Computed values

Li2MgZrSe4 (P2/m) was studied in r²SCAN, where its theoretical band gap equals 0.88 eV.

CTi2Zn2 (R-3m, #166) was studied in MACE-MPA-0 (machine-learned potential) (remark: without LO-TO splitting), where its highest zone-center phonon equals 535 cm⁻¹.

Within HSE06+BSE, B2BaS6Si (P1, #1) is found to have a refractive index at 589 nm with excitons of 2.585.

AsBr2SbSr4 (P2/m, #10) was studied in PBEsol, where its hole mass (harmonic mean over directions) equals 0.465 m_e, its shear modulus (Hill average) equals 16.28 GPa, its Young's modulus (Hill average) equals 40.78 GPa, its Poisson's ratio (Hill average) equals 0.253 and its longitudinal speed of sound in a polycrystal equals 3.360 km/s.

Within HSE06, GeZr (Cmcm, #63) (+3% biaxial strain in the (001) plane) is found to have a lowest optical phonon at the zone centre (negative if imaginary) of 91.06 cm⁻¹.

Within rMS-RPBEl, BiInO2Sc (I4mm, #107) is found to have a formation energy of -1.57 eV per atom.

Within LAK, AcCsSSe (R3m, #160) is found to have a volume of 38.0 Å³ per atom.

Within PET-OMAD-S (machine-learned potential), Cd3HgS2Te2 (R3m, #160) is found to have a bulk modulus of 47 GPa.

Hf3N3Ti (R3m, #160) was studied in r²SCAN+D3(BJ)-ATM, where its theoretical band gap equals 0.00 eV.

Within r²SCAN, CsLiNaS4Ta (I-4, #82) (at 3 GPa) is found to have a static dielectric constant of 7.2.

GaInN5Y3 (Imm2, #44) was studied in PBEsol, where its electron effective mass equals 0.14 electron masses.

Within PBEsol, InAl5N4P2 (R3) is found to have a formation energy of -0.76 eV per atom.

Within HSE06, Lu2SbTe (R3m, #160) (on the lattice of Y2SbTe) is found to have a theoretical band gap of 0.00 eV.

GeO4Pb3 (I4mm, #107) was studied in HSE06, where its theoretical band gap equals 2.07 eV.

Within OFR2, NbSi2Ti (Immm, #71) (on the lattice of TiVSi2) is found to have a density of states within about 0.2 eV of the Fermi level of 0.489 states/eV per atom and a mean Fermi velocity of 5.465 10⁵ m/s.

Within HSE06, Pb4Se5Sr (Immm, #71) is found to have an elastic Debye temperature of 209.6 K.